Computed values

We ran PET-OMat-S (machine-learned potential) on NiRu₃Al₃ intermetallic (Cm) and found that its bulk modulus B0 is 193 GPa.
When GaAl3As3Sb (R3m) is calculated with PET-MAD-S 1.6+D3(BJ) (machine-learned potential), the bulk modulus B0 is 64 GPa.
We ran DFT (PBEsol) on KLaZr₂O₆ (potassium lanthanum zirconium oxide) (Pmm2) and found that its bulk modulus B0 is 144 GPa.
We ran DFT (PBE) on fcc indium and found that its bulk modulus B0 is 35 GPa. In experiments on In (body-centered tetragonal, I4/mmm), the bulk modulus is 42.58 GPa (adiabatic).
We ran MACE-MPA-0 (machine-learned potential) on NbTi₂Si₆ (niobium titanium silicide) (C222) and found that its bulk modulus B0 is 191 GPa.
We ran DFT (PBE) on zinc-blende Si₀.₅Ge₀.₅ (F-43m) and found that its bulk modulus B0 is 74 GPa.
We ran DFT (PBE) on YIn₄N₅ (yttrium indium nitride) (I4/m) and found that its bulk modulus B0 is 155 GPa.
We ran DFT (PBEsol) on nickel (remark: doubtful) and found that its bulk modulus B0 is 228 GPa. When it is measured, the bulk modulus is 188 GPa (fcc, 0 K).
When TiTaRu₂ intermetallic (Fm-3m) is calculated with DFT (PBEsol), the bulk modulus B0 is 255 GPa.
We ran PET-MAD-S 1.6 (machine-learned potential) on HgZn₄S₃Se₂ (Cm) and found that its bulk modulus B0 is 64 GPa.
We ran DFT (r2SCAN) on Sc2InN3 (P-3m1) and found that its bulk modulus B0 is 205 GPa.
We ran PET-OMat-S (machine-learned potential) on TiRuPtSi₂ (titanium ruthenium platinum silicide) (I-4m2) and found that its bulk modulus B0 is 182 GPa.
We ran PET-MAD-S 1.6 (machine-learned potential) on InAlB₂P₄ (R3m) and found that its bulk modulus B0 is 98 GPa.
When MgZnPb2Sb4 (I-4) is calculated with MACE-MPA-0 (machine-learned potential), the bulk modulus B0 is 41 GPa.
We ran PET-MAD-S 1.6 (machine-learned potential) on niobium diarsenide (C2/m) (started as C2/m) and found that its bulk modulus B0 is 111 GPa.
We ran MACE-MPA-0 (machine-learned potential) on LiAg3O2 (R-3m) and found that its bulk modulus B0 is 60 GPa.
We ran PET-OMat-S (machine-learned potential) on Zr5SiN8 (F-43m) and found that its bulk modulus B0 is 206 GPa.
When ordered GaAs₀.₇₅Sb₀.₂₅ (Amm2) is calculated with PET-OMat-S (machine-learned potential), the bulk modulus B0 is 54 GPa.
We ran PET-MAD-S 1.6 (machine-learned potential) on Ta5Nb (P2/m) and found that its bulk modulus B0 is 130 GPa.
We ran rigid-ion Morse (force field) on Li8SnO6 (P63cm) and found that its bulk modulus B0 is 102 GPa.
We ran Stillinger-Weber (force field) on HgZnSSe (R3m) and found that its bulk modulus B0 is 68 GPa.
We ran PET-OMAD-S (machine-learned potential) on Ge3C (P-4m2) and found that its bulk modulus B0 is 103 GPa.
When LiCuGa₂Se₄ (lithium copper gallium selenide) (I-4) is calculated with SevenNet-l3i5 (machine-learned potential), the bulk modulus B0 is 44 GPa.
We ran MACE-MPA-0 (machine-learned potential) on HfZrGe₂O₈ (I-4m2) and found that its bulk modulus B0 is 194 GPa.